Calculated properties

According to GGA-PBEsol, SrPbZr2Se6 (space group Pmn21, no. 31) (remark: doubtful: the cell and its end members may not have kept one structure) has an E_mix (ref. SrZrSe3 and PbZrSe3, both Pnma) of 15.73 meV per atom.